NbMo2ReS8 (Pmm2), N_S defect (next to 1 Mo and 2 Nb), 1 in 16 | r2SCAN+D3(BJ)-ATM | ΔE<sub>sub</sub> 1.52 eV
NbAs<sub>2</sub> (#12), Mo<sub>Nb</sub> defect, 1 in every 16 substituted | HSE06 (remark: doubtful: it includes the strain energy of another functional's geometry) | ΔE<sub>sub</sub> 1.14 eV
La6AuAg (C2/m), Cu substituting for Ag, 1 in 4 | SevenNet-0 (machine-learned potential) | ΔE<sub>sub</sub> 0.23 eV
VNbO<sub>4</sub> (#51), Co<sub>V</sub> defect, 1 in every 4 substituted | r2SCAN | ΔE<sub>sub</sub> 3.29 eV